At the r2SCAN+rVV10 level, a Cl atom (in ClIn; bonded to In) of reacted InCl3 (split into ClIn (on Rh) and 2 × Cl (on Rh)) on uncovered (111) face of rhodium (coverage 1.01 × 10¹⁴ cm⁻²) (remark: other products may be lower) shows a d_Cl-In of 2.31 Å and a vertical offset Δz from the highest non-H atom of the pre-adsorption surface of 4.5 Å.